compound & symmetry & system & method & result \\
\hline
Co$_3$ErSi$_2$ & Imma & compare: mixture & PBEsol against the same mixture relaxed again & PBEsol energy relative to the mixture of competing phases -51 meV atom⁻¹ \\
Cd$_2$O$_3$ & R-3m & - & DFT (r2SCAN) & shear modulus 31 GPa; Young modulus 86 GPa \\
Mn$_2$LiSi$_2$Te$_6$ & P312 & - & DFT (r2SCAN) & maximum on-site magnetic moment 4.39 Bohr magnetons; J$_s$ 0.35 T; absolute value of the spin polarization at E$_F$ 91 %; energy gain of the FM state over the most stable alternative spin configuration 47 meV per magnetic atom \\
Cr$_{12}$V$_9$Nb$_{16}$CsSi$_6$Sb$_2$ & P-6m2 & - & DFT (r2SCAN) & D$_{calc}$ 6.97 g cm⁻³; E$_{compound}$ − E$_{competing}$ phases 112 meV atom⁻¹; cohesive energy of the solid 5.04 eV/atom; DOS at the Fermi level 0.52 per eV per atom \\
Pt$_2$SrSi & P6$_3$/mmc & - & DFT (r2SCAN) & net magnetic moment μ 0.00 Bohr magnetons per atom \\
Zr$_2$TeI$_2$ & P-62c & - & rev-vdW-DF2 & formation energy per atom -0.92 eV/atom \\
Sr2Cu3TaO6 & P63/mcm & - & DFT (r2SCAN) & volume per atom 16.0 Å^3/atom \\
Sn$_2$LiK & I4$_1$/acd & - & r2SCAN+rVV10 & shear modulus 7 GPa; Young modulus 17 GPa \\